Simulation summary

Compound & Symmetry & System & Theory & Remark & Result \\
\hline
AuCuAl & Ama2, no. 40 & - & HISS & doubtful & electronic density of states near the Fermi level (within about 0.4 eV) 0.202 states/eV per atom \\
HoRu2Si2 & I4/mmm & (100) surface, 4.1 Å film & DFT-HSE06 & - & electronic density of states near the Fermi level (within about 0.2 eV) 0.658 states/eV per atom; spin polarisation near the Fermi level -0.53 %; largest local magnetic moment (spin contribution) 4.043 μ_B \\
InGa$_2$P$_3$ & C2/m, no. 12 & (100) surface, thickness t = 6.0 Å & DFT (LDA) & - & conduction band minimum below the vacuum level 4.32 eV \\
ScPdP & Pnma, no. 62 & point defect Pd$_{\mathrm{Sc}}^{×}$, supercell size: 24 atoms, reference: pure elements & optB88-vdW & doubtful: it includes the strain energy of another functional's geometry & E$_f$ 3.35 eV \\
ZrCo$_6$Si$_6$ & P6/mmm, no. 191 & (10-11) surface, thickness t = 7.3 Å & DFT-PBEsol & - & work function Φ 5.03 eV \\
TiWMoAl$_9$ & Fmm2, no. 42 & point defect V$_{\mathrm{Al}}^{×}$ (next to 8 Al, 2 Mo and 2 W), supercell size: 36 atoms, reference: pure elements & DFT-PBEsol & - & E$_f$ 1.18 eV \\
V$_4$ZnGeC$_2$ & P-6m2, no. 187 & (11-20) surface, thickness t = 5.9 Å & DFT-PBEsol & - & electronic density of states near the Fermi level (within about 0.2 eV) 0.872 states/eV per atom \\
CsAgSe$_4$ & P2$_1$2$_1$2$_1$, no. 19 & point defect V$_{\mathrm{Se}}^{×}$ (next to 2 Ag and 1 Se), cell size N$_{atoms}$ = 24 & DFT-r2SCAN & - & mean radial displacement of the defect's first coordination shell (positive outward) -0.570 Å; maximum host-atom displacement 2.182 Å \\
ScMoO$_2$ & R-3m, no. 166 & (11-20) surface, thickness t = 7.6 Å & DFT-HSE06 & doubtful: a missing or small moment may come from starting with too little spin, or none & work function Φ 1.75 eV \\
RbAgC$_2$ & P4/mmm, no. 123 & (110) surface, thickness t = 9.5 Å & DFT-PBEsol & - & conduction band minimum below the vacuum level 2.53 eV \\
Sn2Ge8Se3S3Te4 & Amm2 & - & DFT (LDA) & - & calculated E$_g$ 0.26 eV \\
ZrTa$_5$Al$_2$C$_4$ & P-3m1, no. 164 & point defect Hf$_{\mathrm{Ta}}$ (site 3 of 3), sublattice concentration 1/20 & DFT-HSE06 & - & substitution energy E$_{sub}$ -0.53 eV \\